crystal, space group, case, theory, remark, result
"thermal ALD of Ru on Ru(0001) from Ru(C6H6)(tmm), then O2, then H2", -, "doses: 10 Pa for 2 s then 100 Pa for 10 s then 100 Pa for 10 s, with 5 s purges, tmm: trimethylenemethane", a mean-field microkinetic model on RPBE//rev-vdW-DF2 (worse than guessing on published processes), "this model missed its lab check; the model has no sink for the precursor's carbon, so any that stays limits growth; no growth of Ru, with solid RuO2 favoured; that may be false, as this functional puts deposition too far uphill", "net GPC (Ru, 100 °C) 0.00 atoms/nm²"
interstitial O in amorphous In-Ga-Zn-O with an In:Ga:Zn atomic ratio of 1:1:4, -, "charge -2, as an oxide ion, with O bonded to Zn at 1.97 Å, Zn at 2.03 Å, In at 2.20 Å, Zn at 2.29 Å", r2SCAN, a learned potential made the glass, highest harmonic wavenumber of the defect with the host atoms frozen 510 1/cm; Bader charge q_Bader of that O -1.27 e
osmium (Os), "P6_3/mmc, No. 194", "O_i defect, minimum-energy position, CN = 4 (O–Os), via dissociation of H2O into dissolved O and free H2", PBEsol on rescaled r2SCAN geometries, the same calculation in r2SCAN missed its lab check on heats of solution, energy of solution ΔE_sol (ZPE not included) 5.17 eV; heat of solution with the ZPE correction calculated in r2SCAN 5.00 eV
clean AlN(10-10) slab, -, "Cl atom (bonded to Al of the surface) of the adsorbed product of the step MoO2Cl2 → MoO2Cl* + Cl*, at a coverage of 1.08/nm²", HSE06 ΔSCF on r2SCAN+rVV10 geometries, not checked against measurements; the product may have lower forms, Cl 2p3/2 core-level shift (CLS) from the line of Cl bound to Mo in gas-phase MoO2Cl2 -3.04 eV